Within r²SCAN, Co_Si in RhSi [Pnma] is found to have a net Bader charge of cobalt of 0.37 e, a μ(Co) of 2.16 μB, a relaxation volume of 0.7 Å³, a closest Co-Rh contact of 2.49 angstrom and a closest Co-Si contact of 2.49 angstrom.

Within r2SCAN on r2SCAN+rVV10 geometries, a surface Co atom (bonded to 9 Co, and to 2 C of the adsorbate; 0.3 Å above the adsorbate-free surface's top heavy atom) beside intact adsorbed CoCp(CO)2 on clean (0001) surface of cobalt (coverage 1.19 per nm²) is found to have a net Bader charge of the cobalt atom in the ground state of 0.20 e, a Bader charge of Co with the core hole (hole charge included) of 0.09 e, a ground-state local spin moment of Co of 1.47 μB and a spin moment on the cobalt atom in the core-hole final state of 0.24 μB.

A Co atom (in C11H10Co2O5; bonded to 4 C and Co, and to O of the surface) of the adsorbed product of the step CCTBA → CO* + C11H10Co2O5* (CCTBA dissociates at its Co-C bond) on clean (0001) face of Al2O3 in the alpha phase (coverage 0.73 per nm²) was studied in r2SCAN on r2SCAN+rVV10 geometries (remark: the product may have lower forms), where its net Bader charge of the cobalt atom in the ground state equals 0.72 e, its Bader charge of Co with the core hole (hole charge included) equals 0.56 e and its adsorbate's uptake of Bader electrons in response to core ionisation (overstates the charge transfer) equals 0.19.

Within r²SCAN, Co_Ir in IrO2 [P4_2/mnm] is found to have a net Bader charge of cobalt of 1.60 e, a μ(Co) of 2.76 μB, a relaxation volume of -2.0 Å³ and a closest Co-O contact of 1.96 angstrom.

A Co atom (bonded to H and 4 C, and to 3 Mo of the surface) of intact adsorbed dicobalt hexacarbonyl tert-butylacetylene on clean (110) surface of molybdenum (coverage 0.65 per nm²) was studied in r2SCAN on r2SCAN+rVV10 geometries (remark: partly dissociated, with a bond stretched by over 18%), where its net Bader charge of the cobalt atom in the ground state equals 0.43 e, its Bader charge of Co with the core hole (hole charge included) equals 0.31 e and its adsorbate's uptake of Bader electrons in response to core ionisation (overstates the charge transfer) equals 0.96.

Within r²SCAN, brittle cleavage along a (0001) sheet of Co solutes occupying Ru lattice sites in Ru [P6_3/mmc] (5.26 Co per nm² or 1 per 3 primitive cells of the plane, neutral cell, cut between atomic planes 2.13 Å apart, with Co in the crystal before cleaving) is found to have a net Bader charge of cobalt of 0.19 e, a closest Co-Ru contact of 2.617 angstrom, a μ(Co) of 1.71 μB and a length increase ΔL perpendicular to the sheet of -0.04 angstrom.